Crystal, System, Method, Remark, Result
"•N≡Ga2Al dangling bond with the N replaced by Se, near the interface of Si3N4 on polar-face Al0.25Ga0.75N", "1.1 Å from the Si3N4/N-face Al0.25Ga0.75N(000-1) interface (interface 2), on the Al0.25Ga0.75N side", HSE06, one site in one model; this method missed its lab check, isotropic Si-29 hyperfine coupling of the atom with the most spin (charge state -1) -854.0 MHz
Si on C's site near the interface of nitrided SiO2 on the polar faces of 4H-SiC, "0.4 Å into the 4H-SiC from interface 2, the C face, (000-1), of 4H-SiC against nitrided SiO2, at a site bonded to 1 O + 3 Si", HSE06, one site in one model; this method missed its lab check, isotropic Si-29 hyperfine coupling of the atom with the most spin (charge state +1) 3.8 MHz
"oxygen vacancy with Cl added, close to the interface between SiO2 and Si(001) (model 2)", "z = 0.8 Å into Si, with z = 0 at interface 1", HSE06, one site in one model; the passivant doesn't stay bonded at the defect; its rebonding leaves an atom further out short of a bond; its depth differs with its charge; this method missed its lab check, isotropic Si-29 hyperfine coupling of the atom with the most spin (charge state 0) -323.8 MHz